DFT results

HSE06 on r2SCAN geometries run on a-InGaZnO4 (low density, 5.53 g/cc), In atom (neighbours O at 2.03, 2.04, 2.06 and 2.09 Å; nearest metal Ga at 3.37 Å; 2.83 Å from the defect) at an O vacancy (charge +1; the missing O was bonded to 3 In and 1 Zn; nearest metals In at 1.9 Å, Zn at 2.2 Å, In at 2.5 Å, In at 2.8 Å and In at 2.9 Å) (remark: not checked against measurements; a learned potential made the glass; this method's Ga and In couplings were 30 to 70% too small in two measured radicals; the isotropic part lacks core polarization; this form is never the stable one in HSE06) finished: isotropic part of the ¹¹⁵In hyperfine tensor = 193 MHz, ¹¹⁵In hyperfine coupling tensor principal component (smallest in magnitude) = 189 MHz, intermediate-magnitude principal value of the ¹¹⁵In hyperfine tensor = 189 MHz, ¹¹⁵In hyperfine coupling tensor principal component (largest in magnitude) = 200 MHz